Simulation summary

Within PBE+D3(BJ), a neutral interstitial hydrogen atom in monoclinic InGaAl2O6 [Cm] (30-atom cell, from the pure elements) (remark: doubtful: it includes the strain energy of another functional's geometry) is found to have an E_f of 1.2 eV.
Within SCAN, a neutral germanium antisite on the tin site (site 2 of 2) in trigonal SnGe2 [P3m1] (24-atom cell, Ge-rich) (remark: doubtful: it includes the strain energy of another functional's geometry) is found to have an E_f of 0.3 eV.